According to r2SCAN ΔSCF on r2SCAN+rVV10 geometries, a Cl atom (bonded to In of the surface) of the adsorbed product of the step HfCl4 → HfCl3* + Cl* on clean InP(110) slab (coverage 0.68 per nm²) (remark: its lab check passed, but had no case like this; the product may have lower forms) has an EB(Cl 2p3/2) (adsorbate-free surface E_vac = 0, calibrated to one experimental line) of 202.56 eV. At the RPBE ΔSCF on r2SCAN+rVV10 geometries level, a Cl atom (bonded to Ti, and to 3 Mo of the surface; one of 2 alike) of intact adsorbed TiCl4 on bare Mo(110) (coverage 0.89 per nm²) (remark: its lab check passed, but had no case like this; partly dissociated, with a bond stretched by over 18%; at best metastable, as a reacted form is lower) shows a binding energy of the Cl 2p3/2 photoemission line (zero at the Fermi level, calibrated using one measured line) of 199.57 eV. According to PBEsol ΔSCF on r2SCAN+rVV10 geometries, a Cl atom (in Cl5Si2; bonded to Si; one of 3 alike) of the adsorbed product of the step O-H* + Si2Cl6 → O-Si(SiCl3)Cl2* + HCl (SiCl3 = trichlorosilyl) on (-111)-oriented monoclinic HfO2 after surface hydroxylation (2.3 × 10¹⁴ terminal and 2.3 × 10¹⁴ bridging OH groups/cm²) (coverage 0.76 per nm²) (remark: its lab check passed, but had no case like this; the product may have lower forms) has an EB(Cl 2p3/2) (adsorbate-free surface E_vac = 0, calibrated to one experimental line) of 204.31 eV. At the HSE06 ΔSCF on r2SCAN+rVV10 geometries level, a Cl atom (bonded to Si of the surface) of reacted ZrCl4 (split into Cl3FZr (with F from the slab, on F) and Cl (on Si)) on F-terminated Si(100)-(2×1) (one F per dimer atom) (coverage 0.85 per nm²) (remark: its lab check passed, but had no case like this; other products may be lower) shows an EB(Cl 2p3/2) (adsorbate-free surface E_vac = 0, calibrated to one experimental line) of 205.12 eV. At the PBEsol ΔSCF on r2SCAN+rVV10 geometries level, a Cl atom (bonded to Mo, and to 2 Ru of the surface) of intact adsorbed MoOCl4 on Ru(0001) with one hcp-bound O atom per four top-layer Ru atoms (2×2 periodicity) (coverage 0.99 per nm²) (remark: its lab check passed, but had no case like this; at best metastable, as a reacted form is lower) shows a binding energy of the Cl 2p3/2 photoemission line (zero at the Fermi level, calibrated using one measured line) of 198.92 eV. At the r2SCAN ΔSCF on r2SCAN+rVV10 geometries level, a Cl atom (in Cl3Ti; bonded to Ti, and to Ti of the surface; one of 3 alike) of reacted TiCl4 (split into Cl3Ti (on Si and Ti) and Cl (on Ti)) on bare (001) surface of C54-TiSi2 (coverage 0.64 per nm²) (remark: its lab check passed, but had no case like this; the thin slab distorts; the surface is metastable, as it has a lower form; other products may be lower) shows a binding energy of the Cl 2p3/2 photoemission line (zero at the Fermi level, calibrated using one measured line) of 199.29 eV. According to r2SCAN ΔSCF on r2SCAN+rVV10 geometries, a Cl atom (bonded to Mo) of intact adsorbed MoO2Cl2 on pristine (101) facet of anatase TiO2 (coverage 0.86 per nm²) (remark: its lab check passed, but had no case like this; partly dissociated, with a bond stretched by over 18%) has an EB(Cl 2p3/2) (adsorbate-free surface E_vac = 0, calibrated to one experimental line) of 204.39 eV. According to HSE06 ΔSCF on r2SCAN+rVV10 geometries, a Cl atom (bonded to Al; one of 3 alike) of intact adsorbed AlCl3 on amorphous Si3N4 with 4.3 NH2 and 4.3 NH per nm² (coverage 0.86 per nm²) (remark: its lab check passed, but had no case like this; one small patch, and a learned potential made the glass; the surface is metastable, as it has a lower form) has an EB(Cl 2p3/2) (adsorbate-free surface E_vac = 0, calibrated to one experimental line) of 202.98 eV. According to RPBE ΔSCF on r2SCAN+rVV10 geometries, a Cl atom (bonded to 3 Cu of the surface) of the adsorbed product of the step SiH2Cl2 → SiH2Cl* + Cl* on clean Cu(111) (coverage 1.14 per nm²) (remark: its lab check passed, but had no case like this; the product may have lower forms) has a binding energy of the Cl 2p3/2 photoemission line (zero at the Fermi level, calibrated using one measured line) of 198.40 eV. At the r2SCAN ΔSCF on r2SCAN+rVV10 geometries level, a Cl atom (in Cl2Hf; bonded to Hf) of the adsorbed product of the step O-H* + O-HfCl3* → (O)2HfCl2* + HCl (earlier: HfCl4 binds at O-H and loses Cl as HCl) on (0001)-oriented α-Al2O3 with its surface hydroxylated to 15.3 bridging OH per nm² (coverage 0.73 per nm²) (remark: its lab check passed, but had no case like this; the product may have lower forms) shows an EB(Cl 2p3/2) (adsorbate-free surface E_vac = 0, calibrated to one experimental line) of 202.35 eV. According to RPBE ΔSCF on r2SCAN+rVV10 geometries, a Cl atom (bonded to Mo, and to 2 Co of the surface; one of 2 alike) of intact adsorbed MoCl5 on clean Co(0001) (coverage 1.19 per nm²) (remark: its lab check passed, but had no case like this; at best metastable, as a reacted form is lower) has a binding energy of the Cl 2p3/2 photoemission line (zero at the Fermi level, calibrated using one measured line) of 198.85 eV. At the HSE06 ΔSCF on r2SCAN+rVV10 geometries level, a Cl atom (in Cl3HOTa; bonded to Ta) of the adsorbed product of the step O-TaCl4* + H2O → O-TaCl3(OH)* + HCl (earlier: TaCl5 binds at O-H and loses Cl as HCl) on a-InGaZnO4 functionalized with OH at 6.9 groups/nm² (coverage 0.86 per nm²) (remark: its lab check passed, but had no case like this; one small patch, and a learned potential made the glass; the surface is metastable, as it has a lower form; the product may have lower forms) shows an EB(Cl 2p3/2) (adsorbate-free surface E_vac = 0, calibrated to one experimental line) of 204.12 eV. According to HSE06 ΔSCF on r2SCAN+rVV10 geometries, a Cl atom (bonded to Si of the surface) of reacted Cl2 (split into CH3Cl (with CH3 from the slab, with no bond to the surface) and Cl (on Si)) on α-cristobalite SiO2(101) surface with 2.4 OSi(CH3)3 and 2.4 OH groups per nm² (coverage 0.61 per nm²) (remark: its lab check passed, but had no case like this; one of several forms of this termination; other products may be lower) has an EB(Cl 2p3/2) (adsorbate-free surface E_vac = 0, calibrated to one experimental line) of 204.38 eV. According to RPBE ΔSCF on r2SCAN+rVV10 geometries, a Cl atom (bonded to Ta, and to Ni of the surface; Cl-Ta 2.39 Å, Cl-surface Ni 2.26 Å) of intact adsorbed TaCl5 on clean NiSi(010) slab (Miller indices referred to the Pnma cell with b shortest) (coverage 0.89 per nm²) (remark: its lab check passed, but had no case like this; the thin slab distorts; the surface is metastable, as it has a lower form; at best metastable, as a reacted form is lower) has a binding energy of the Cl 2p3/2 photoemission line (zero at the Fermi level, calibrated using one measured line) of 199.14 eV. At the RPBE ΔSCF on r2SCAN+rVV10 geometries level, a Cl atom (in AlCl2; bonded to Al, and to Ir of the surface) of reacted AlMeCl2 (split into AlCl2 (on Ir and O) and CH3 (on O)) on Ir(111) with a quarter monolayer of O adsorbed at fcc hollows in a (2×2) pattern (coverage 0.98 per nm²) (remark: its lab check passed, but had no case like this; other products may be lower) shows a binding energy of the Cl 2p3/2 photoemission line (zero at the Fermi level, calibrated using one measured line) of 198.49 eV. According to RPBE ΔSCF on r2SCAN+rVV10 geometries, a Cl atom (bonded to Al of the surface) of reacted SiCl4 (split into Cl3Si (on Al) and Cl (on Al)) on clean Al(111) (coverage 0.91 per nm²) (remark: its lab check passed, but had no case like this; other products may be lower) has a binding energy of the Cl 2p3/2 photoemission line (zero at the Fermi level, calibrated using one measured line) of 198.08 eV. According to PBEsol ΔSCF on r2SCAN+rVV10 geometries, a Cl atom (bonded to 3 W of the surface; one of 2 alike) of reacted WCl5 (split into Cl3W (on W) and 2 × Cl (on W)) on clean W(110) (coverage 0.88 per nm²) (remark: its lab check passed, but had no case like this; other products may be lower) has a binding energy of the Cl 2p3/2 photoemission line (zero at the Fermi level, calibrated using one measured line) of 199.57 eV. At the r2SCAN ΔSCF on r2SCAN+rVV10 geometries level, a Cl atom (bonded to Al of the surface) of reacted MoO2Cl2 (split into ClMoO2 (on Al and N) and Cl (on Al)) on clean AlN(10-10) slab (coverage 1.08 per nm²) (remark: its lab check passed, but had no case like this; other products may be lower) shows an EB(Cl 2p3/2) (adsorbate-free surface E_vac = 0, calibrated to one experimental line) of 202.79 eV. According to HSE06 ΔSCF on r2SCAN+rVV10 geometries, a Cl atom (bonded to Sn of the surface) of the adsorbed product of the step MoO2Cl2 → MoO2Cl* + Cl* on bare rutile SnO2(110) (coverage 0.78 per nm²) (remark: its lab check passed, but had no case like this; the product may have lower forms) has an EB(Cl 2p3/2) (adsorbate-free surface E_vac = 0, calibrated to one experimental line) of 204.26 eV. According to PBEsol ΔSCF on r2SCAN+rVV10 geometries, a Cl atom (in Cl2Si; bonded to Si; one of 2 alike) of reacted Si2Cl6 (split into Cl3Si2 (on Ru) and 3 × Cl (on Al and Ru)) on clean RuAl(110) slab (coverage 1.00 per nm²) (remark: its lab check passed, but had no case like this; other products may be lower) has a binding energy of the Cl 2p3/2 photoemission line (zero at the Fermi level, calibrated using one measured line) of 198.78 eV. According to HSE06 ΔSCF on r2SCAN+rVV10 geometries, a Cl atom (in Cl3Si; bonded to Si; one of 3 alike) of reacted SiCl4 (split into Cl3Si (on Ge) and Cl (on Ge)) on p(2×2) asymmetric-dimer reconstruction of clean Ge(100) (coverage 0.78 per nm²) (remark: its lab check passed, but had no case like this; other products may be lower) has an EB(Cl 2p3/2) (adsorbate-free surface E_vac = 0, calibrated to one experimental line) of 204.52 eV. According to r2SCAN ΔSCF on r2SCAN+rVV10 geometries, a Cl atom (bonded to Mo, and to Ti of the surface; one of 4 alike) of intact adsorbed MoCl5 on clean TiN(100) slab (coverage 0.86 per nm²) (remark: its lab check passed, but had no case like this; may be in another magnetic state) has a binding energy of the Cl 2p3/2 photoemission line (zero at the Fermi level, calibrated using one measured line) of 198.61 eV.